At the PBEsol ΔSCF on r²SCAN+rVV10 geometries level, an O atom (bonded to C, and to 2 W of the surface) of intact adsorbed EtCOOH on uncovered (110) face of tungsten (areal coverage of 0.88 per square nanometer) (remark: not checked against measurements) shows a core-level O 1s binding-energy shift (relative to O bonded to C in gaseous EtCOOH, after adding the adsorbate-free surface's work function) of -1.42 eV.
At the HSE06 (partly with r²SCAN force constants) + T-matrix and Boltzmann transport level, a silver atom occupying an indium lattice site in InP (charge state -2, free-carrier scattering neglected, defect concentration 1 × 10²⁰ cm⁻³) (remark: the same calculation in r2SCAN missed its lab check on dopants that give free carriers; the change in the bonds probably reaches beyond the atoms calculated) shows a mode-averaged phonon scattering rate at 0.5 THz due solely to defect-induced mass disorder of 0.00017 ns⁻¹, a mode-averaged phonon scattering rate at 1 THz due solely to defect-induced mass disorder of 0.0038 ns⁻¹, a mode-averaged phonon scattering rate at 1.5 THz due solely to defect-induced mass disorder of 0.038 ns⁻¹, a mode-averaged phonon scattering rate at 2 THz due solely to defect-induced mass disorder of 0.33 ns⁻¹ and a mode-averaged phonon scattering rate at 3 THz due solely to defect-induced mass disorder of 0.59 ns⁻¹.
According to B2GP-PLYP-D3(BJ)//ωB97X-D3(BJ), gaseous Ni(allyl)2 (name: bis(allyl)nickel) (remark: not checked against measurements; the double hybrid and the other functionals disagree; spin-contaminated) has an ionization energy (adiabatic) of 7.93 eV.
At the PBEsol at r²SCAN's lattice level, hydrogen at an interstitial site in 4H-SiC in P63mc (4H polytype, charge +1, Cs symmetry, local vibrational mode: the highest of 3, mainly a stretch of C-H) shows a harm. freq. of 2597 cm-1.
At the PBE0-D3(BJ)/SMD//B3LYP-D4 level, germanium Ge-Ge bond oxidation (aqueous, oxidizer H2O2, cluster model GeH(GeH3)2-GeH3) (oxidation by a one-step mechanism, 1 mol dm⁻³ etchant, 3 explicit water molecules added) (remark: this method missed its lab check; the change with temperature is unreliable; B3LYP-D4 and ωB97M-V disagree, so the saddle may be misplaced; ωB97M-V's barriers for Ge and SiGe are far above those from measured etch rates) shows a decadic logarithm of the Eyring–Polanyi rate per bond in s⁻¹ at 80 °C with etchant at 1 mol dm⁻³ of -11.0.
According to r²SCAN-D4//ωB97X-D3(BJ), gaseous MoO2Cl(OiPr) (name: chloro(isopropoxo)dioxomolybdenum) (remark: not checked against measurements; the ion is at best metastable) has an ionization energy (adiabatic) of 9.97 eV.
At the r²SCAN-D4//ωB97X-D3(BJ) level, the reaction BCl2(NH2)(g) + e⁻ → BCl2(g) + NH2⁺(g) + 2e⁻ (remark: not checked against measurements) shows a 0 K thermochemical limit for the reaction of 16.53 eV.
At the ωB97M-V//r²SCAN+rVV10 level, HI adsorbed on hydroxylated monoclinic HfO2(-111), with 2.3 terminal OH and 2.3 bridging OH per nm² (coverage 0.76 per nm², intact) (remark: not checked against measurements; at best metastable, as a reacted form is lower in r2SCAN+rVV10) shows an E_slab+ads − E_slab − E_ads,free of -0.58 eV.
According to r2SCAN meta-GGA, Hf on Ti's site in tetragonal SrTiO3 in I4/mcm (charge 0) (remark: such values missed their lab check, which had only other elements) has an initial-state EB(defective) − EB(pristine) for Sr 3d, averaged over 8 atoms 3.4 Å from the defect center of 0.05 eV, a Ti 2p initial-state CLS (binding-energy scale, perfect-crystal reference) of one atom at a distance of 3.9 Å from the defect centre of -0.04 eV and a Ti 2p initial-state CLS (binding-energy scale, perfect-crystal reference) of one atom at a distance of 4.0 Å from the defect centre of -0.05 eV.
According to scalar-relativistic ωB97M-V, an isolated system of one neutral argon atom and one neutral nickel atom (lowest-energy electronic solution found, vs. two non-interacting atoms) (remark: not checked against measurements) has an interaction energy at a separation of 1.8 Å of 1.849 eV, an interaction energy at a separation of 2 Å of 0.930 eV, an interaction energy at a separation of 2.2 Å of 0.439 eV, an interaction energy at a separation of 2.4 Å of 0.235 eV, an interaction energy at a separation of 2.6 Å of 0.143 eV and an interaction energy at a separation of 2.8 Å of 0.097 eV.
At the CCSD(T)//ωB97X-D3(BJ) level, the gas-phase dissociation SnCp(OH) → Sn(OH) + Cp (remark: not checked against measurements) shows a bond dissociation energy D_0 of 2.75 eV.
At the B2GP-PLYP-D3(BJ)//ωB97X-D3(BJ) level, gaseous GeMe(OH)3 (name: trihydroxy(methyl)germane) (remark: not checked against measurements) shows a first vertical ionization energy of 10.94 eV and an ionization energy (adiabatic) of 10.15 eV.